First-principles data

HISS run on gallium substituting for hafnium near the interface of amorphous HfO₂ on amorphous InGa₃Zn₂O₈, 6-coordinated site (all O) in amorphous HfO₂, 1.5 Å away from interface 2 (remark: one site in one model; a metastable level in HSE06; includes a wider rearrangement of the stack; the same calculation in HSE06 missed its lab check) finished: transition level above valence band of amorphous InGa3Zn2O8 (0/-1) = 1.78 eV
HISS run on O interstitial near the amorphous Al₂O₃/amorphous InGa₃Zn₂O₈ interface, 1.9 Å into the amorphous InGa3Zn2O8 from interface 1, bonded to 2 Ga + 1 Zn at charge +1, bonded to 1 Ga + 1 In + 1 Zn at charge -2 (remark: one site in one model; a metastable level in HSE06; the glass itself may hold the carrier; the defect moves or rebonds away from this site; its depth differs with its charge; the same calculation in HSE06 missed its lab check) finished: transition level above valence band of amorphous InGa3Zn2O8 (0/-1) = 3.14 eV